Simulation summary

gas-phase reaction La(dmae)3 → La(dmae)2 + dmae, dmae: 2-dimethylaminoethoxo by a collision-limit estimate on r2SCAN-D4//PBE0-D3(BJ) (remark: not checked against measurements; the functionals disagree widely) → upper limit of log10 k∞ (k∞ in s⁻¹) at 200 °C -31.0, upper limit of log10 k∞ (k∞ in s⁻¹) at 300 °C -21.9, upper limit of log10 k∞ (k∞ in s⁻¹) at 400 °C -15.5
the gas-phase reaction Si(NMe2)3(Me-amd) → Si(NMe2)2(Me-amd) + NMe2, Me-amd: N,N'-dimethylacetamidinato by a collision-limit estimate on PBE0-D3(BJ) (remark: not checked against measurements) → upper limit of log10 k∞ (k∞ in s⁻¹) at 200 °C -16.3, upper limit of log10 k∞ (k∞ in s⁻¹) at 300 °C -9.9, upper limit of log10 k∞ (k∞ in s⁻¹) at 400 °C -5.4
gas-phase reaction GaMe2(OiPr) → GaMe2 + OiPr by a collision-limit estimate on r2SCAN-D4//PBE0-D3(BJ) (remark: not checked against measurements) → upper limit of log10 k∞ (k∞ in s⁻¹) at 200 °C -23.1, upper limit of log10 k∞ (k∞ in s⁻¹) at 300 °C -15.7, upper limit of log10 k∞ (k∞ in s⁻¹) at 400 °C -10.5
gas-phase reaction BMe3(NH2Me) → BMe3 + MeNH2 by a collision-limit estimate on r2SCAN-D4//PBE0-D3(BJ) (remark: not checked against measurements; at the collision or kT/h limit) → upper limit of log10 k∞ (k∞ in s⁻¹) at 400 °C 13.1